Simulation summary

monoclinic Cu2HgIn2Se5 (space group Cm, no. 8); r2SCAN meta-GGA; average distance from the Hg site to its 4 nearest neighbors: 2.683 angstrom